Calculated properties

When WMoS2Se2 (P2/m) is calculated with MS1 (remark: doubtful: it includes the strain energy of another functional's geometry), the ΔHf is -0.66 eV per atom.
We ran HSE06 on K2NiPbN6O12 (Fm-3) and found that its calculated largest eigenvalue gap in the neighborhood of the Fermi level is 3.198 eV, its calculated highest occupied to lowest unoccupied eigenvalue gap is 3.198 eV and its highest spin moment of any atom is 1.634 μB.
When the (100) surface of Cd4ZnS5 (Imm2) (6.1 Å film) is calculated with HSE06, the calculated direct band gap is 2.848 eV.
When the CsMnBr3 (10-10) surface (P63/mmc) (13.1 Å thin film) is calculated with PBEsol+DMFT (remark: not the ground state), the calculated energy band gap is 4.47 eV.